Crystal	Case	Theory	Remark	Result
bare β-Si$_3$N$_4$ (0001) surface	C atom (bonded to H and 2 C, and to Si of the surface) of intact adsorbed Pt(MeCp)Me3, adsorption density 0.67 nm⁻²	r2SCAN ΔSCF on r2SCAN+rVV10 geometries	not checked against measurements; the surface is metastable, as it has a lower form; partly dissociated, with a bond stretched by over 18%; at best metastable, as a reacted form is lower	core-level C 1s binding-energy shift (relative to C bonded to H, 2 C and Pt in gaseous Pt(MeCp)Me3, 1.41, 1.43 and 2.33 Å from its heavy neighbours) -0.44 eV; initial-state part of the C 1s shift (relative to C bonded to H, 2 C and Pt in gaseous Pt(MeCp)Me3, 1.41, 1.43 and 2.33 Å from its heavy neighbours) 0.37 eV; final-state (screening) part of the C 1s shift (relative to C bonded to H, 2 C and Pt in gaseous Pt(MeCp)Me3, 1.41, 1.43 and 2.33 Å from its heavy neighbours) -0.81 eV
uncovered (110) face of tantalum	C atom (in CH3In; bonded to 3 H and In) of reacted InMe3 (split into CH3In (on Ta) and 2 × CH3 (on Ta)), adsorption density 0.81 nm⁻²	r2SCAN ΔSCF on r2SCAN+rVV10 geometries	not checked against measurements; other products may be lower; a charge-transfer final state, so the main line may lie higher	C 1s CLS (ref.: C bonded to 3 H and In in InMe3 gas, WF of adsorbate-free surface added) -0.86 eV; final-state (screening) part of the C 1s shift (relative to C bonded to 3 H and In in gaseous InMe3, after adding the adsorbate-free surface's work function) -2.03 eV
p(2×2) asymmetric-dimer phase of clean Si$_{0.5}$Ge$_{0.5}$(100)	C atom (bonded to H and 2 C, and to Si of the surface) of intact adsorbed Ru(EtCp)2, adsorption density 0.82 nm⁻²	PBEsol ΔSCF on r2SCAN+rVV10 geometries	not checked against measurements; one random arrangement of the alloy; partly dissociated, with a bond stretched by over 18%	core-level C 1s binding-energy shift (relative to C bonded to H, 2 C and Ru in gaseous Ru(EtCp)2, 1.43, 1.43 and 2.18 Å from its heavy neighbours) -0.54 eV
bare GaN (10$\bar{1}$0) substrate	C atom (bonded to H and 2 C; C-C 1.39 Å) of intact adsorbed pyridine, adsorption density 1.01 nm⁻²	PBEsol ΔSCF on r2SCAN+rVV10 geometries	not checked against measurements; less sure, as electrons probably drifted into a level that the hole pulls down	core-level C 1s binding-energy shift (relative to C bonded to H and 2 C in gaseous pyridine, 1.39 and 1.39 Å from its heavy neighbours) 0.16 eV
Ru(0001) surface with a 1/4 ML p(2×2) oxygen adlayer in hcp hollow sites	C atom (bonded to H and 2 C) of intact adsorbed 2,2,6,6-tetramethyl-3,5-heptanedione (enol), adsorption density 0.57 nm⁻²	r2SCAN ΔSCF on r2SCAN+rVV10 geometries	not checked against measurements	core-level C 1s binding-energy shift (relative to C bonded to H and 2 C in gaseous Hthd, after adding the adsorbate-free surface's work function) -0.35 eV; initial-state part of the C 1s shift (relative to C bonded to H and 2 C in gaseous Hthd, after adding the adsorbate-free surface's work function) 1.55 eV; final-state (screening) part of the C 1s shift (relative to C bonded to H and 2 C in gaseous Hthd, after adding the adsorbate-free surface's work function) -1.90 eV
hydroxylated α-Al2O3(0001), with 15.3 bridging OH per nm²	C atom (in C12H29N3Ta; bonded to N and 3 C) of the adsorbed product of the step O-H* + Ta(NtBu)(NEt2)3 → O-Ta(NtBu)(NEt2)2* + HNEt2, coverage 0.73 per nm²	r2SCAN ΔSCF on r2SCAN+rVV10 geometries	not checked against measurements; the product may have lower forms	core-level C 1s binding-energy shift (relative to C bonded to N and 3 C in gaseous Ta(NtBu)(NEt2)3) -1.06 eV; initial-state part of the C 1s shift (relative to C bonded to N and 3 C in gaseous Ta(NtBu)(NEt2)3) -0.37 eV; final-state (screening) part of the C 1s shift (relative to C bonded to N and 3 C in gaseous Ta(NtBu)(NEt2)3) -0.69 eV
uncovered (110) face of tungsten	C atom (bonded to 3 H and C; 4.2 Å above the adsorbate-free surface's top heavy atom) of intact adsorbed ZnEt2, adsorption density 0.88 nm⁻²	PBEsol ΔSCF on r2SCAN+rVV10 geometries	not checked against measurements; at best metastable, as a reacted form is lower; a charge-transfer final state, so the main line may lie higher	ΔBE (C 1s, adsorbate-free surface WF added) vs. C bonded to 3 H and C in DEZn gas -1.17 eV
a-HfO$_2$ (6.7 F/nm²)	C atom (bonded to 2 H, O and C) of intact adsorbed EtOH, adsorption density 0.84 nm⁻²	HSE06 ΔSCF on r2SCAN+rVV10 geometries	not checked against measurements; one small patch, and a learned potential made the glass; the surface is metastable, as it has a lower form; a bond of the surface opens	ΔBE C 1s vs. C bonded to 2 H, O and C in EtOH(g) 0.26 eV
Mo(110)-(2×1) with 0.5 ML of O in threefold hollow sites	C atom (in CH3; bonded to 3 H, and to 2 Mo of the surface) of reacted Hf(MeCp)2Me(OMe) (split into C13H17HfO (on Mo and O) and CH3 (on Mo)), adsorption density 0.55 nm⁻²	r2SCAN ΔSCF on r2SCAN+rVV10 geometries	not checked against measurements; other products may be lower	core-level C 1s binding-energy shift (relative to C bonded to 3 H and Hf in gaseous Hf(MeCp)2Me(OMe), after adding the adsorbate-free surface's work function) 0.40 eV; initial-state part of the C 1s shift (relative to C bonded to 3 H and Hf in gaseous Hf(MeCp)2Me(OMe), after adding the adsorbate-free surface's work function) 2.78 eV; final-state (screening) part of the C 1s shift (relative to C bonded to 3 H and Hf in gaseous Hf(MeCp)2Me(OMe), after adding the adsorbate-free surface's work function) -2.38 eV
bare TiN (100) substrate	C atom (bonded to 3 H and N; one of 8 alike) of intact adsorbed Zr(NMe2)4, adsorption density 0.86 nm⁻²	PBEsol ΔSCF on r2SCAN+rVV10 geometries	not checked against measurements; the hole is probably overscreened in this small cell	core-level C 1s binding-energy shift (relative to C bonded to 3 H and N in gaseous Zr(NMe2)4, a mean over 8 such atoms, after adding the adsorbate-free surface's work function) -1.52 eV
Ir(111)-(2×2)-O (θ = 1/4, fcc sites)	C atom (bonded to 2 H and 2 C; one of 2 alike) of intact adsorbed (1,3-cyclohexadiene)(methylcyclopentadienyl)iridium, adsorption density 0.98 nm⁻²	RPBE ΔSCF on r2SCAN+rVV10 geometries	not checked against measurements; partly dissociated, with a bond stretched by over 18%; a bond of the surface opens	core-level C 1s binding-energy shift (relative to C bonded to 2 H and 2 C in gaseous Ir(MeCp)(chd), after adding the adsorbate-free surface's work function) 0.60 eV
4H-SiC slab with SiO$_2$-covered polar surfaces	C atom (bonded to 1 C at 1.57 Å and 3 Si at 1.92 to 1.94 Å; 1.7 Å from the defect's centre; 5.9 Å into the 4H-SiC from the interface at the C face (000-1) of 4H-SiC) at a Si vacancy (charge +1; spin moment 1 μB; 6.4 Å into the 4H-SiC from the interface at the C face (000-1) of 4H-SiC) in a stack	r2SCAN ΔSCF on HSE06 geometries	atoms' shifts narrowly missed their lab check; one small model of the interface; the mean of any spin-split line; atoms move off their sites	C 1s binding energy shift with respect to the average in the interior of defect-free 4H-SiC 1.10 eV